Simulation summary

crystal  symmetry  method  result
monoclinic Ag<sub>2</sub>CO<sub>3</sub>  -  r2SCAN+D4  holes' least distance to the next band, among the states near their edge 0.89 eV; hole mass in the lightest direction 0.82 mₑ; hole mass in the heaviest direction 36.56 mₑ; holes' distance to the next band at their edge 1.39 eV
GaTeBr  Pnnm  r2SCAN+D4  holes' least distance to the next band, among the states near their edge 0.00 eV; hole mass in the lightest direction 0.40 mₑ; hole mass in the heaviest direction 4.09 mₑ; holes' distance to the next band at their edge 0.11 eV; ratio of the heaviest to the lightest hole mass within the layers 2.6; hole mass in the lightest direction within the layers 0.40 mₑ
BiSbI<sub>4</sub>Cl<sub>2</sub>  No. 8  r2SCAN+D4  holes' least distance to the next band, among the states near their edge 0.29 eV; hole mass in the lightest direction 0.49 mₑ; hole mass in the heaviest direction 10.77 mₑ; holes' distance to the next band at their edge 0.62 eV
3R-CuCrO<sub>2</sub>  -  r2SCAN+U  holes' least distance to the next band, among the states near their edge 0.00 eV; hole mass in the lightest direction 2.51 mₑ; hole mass in the heaviest direction 9.59 mₑ; holes' distance to the next band at their edge 0.16 eV